First-principles data

With r2SCAN, we obtain for Si_Hf-Al_Hf in ordered Hf0.5Zr0.5O2 (Pc) (orthorhombic (polar), alternately stacked (001) planes of Hf and Zr, defect charge -1, C1 point symmetry) a mean Si–O distance (defect Si to 4 O neighbours) of 1.658 Å and a net μ_spin of 0 μ_B.